Computed values

Task: estimate the hybrid DFT (HSE06) result for Cr on Zn's site in wurtzite ZnO in P63mc (charge +1, spin 3/2, about Cs symmetry, nucleus: Cr with 4 O at 1.88 to 1.92 Å, part of the defect and with the most spin) (remark: not checked against measurements).
Answer: ⁵³Cr quadrupolar coupling constant C_Q -26.6 MHz and η_Q 0.60

Q: What does hybrid DFT (HSE06) give for the Sn_{Si}–Cr_{i} center in c-elemental silicon (charge +1, spin 5/2, about C2v symmetry, nucleus: Cr with 9 Si at 2.48 to 2.78 Å and 1 Sn at 2.84 Å, part of the defect and with the most spin) (remark: not checked against measurements)?
A: The ⁵³Cr quadrupolar coupling constant C_Q is 2.01 MHz and the η_Q is 0.19.

Q: What does hybrid DFT (HSE06) give for Cr_{Al} in wurtzite aluminium nitride in P63mc, no. 186 (charge +2, spin 1/2, about Cs symmetry, nucleus: Cr with 4 N at 1.79 to 1.81 Å, part of the defect and with the most spin) (remark: not checked against measurements)?
A: The ⁵³Cr quadrupolar coupling constant C_Q is -31.4 MHz and the η_Q is 0.17.

Task: estimate the hybrid DFT (HSE06) result for Cr_{La} in hexagonal lanthanum sesquioxide (charge +1, spin 1, about C3v symmetry, nucleus: Cr with 4 O at 1.77 to 1.82 Å, part of the defect and with the most spin) (remark: not checked against measurements).
Answer: ⁵³Cr quadrupolar coupling constant C_Q -0.05 MHz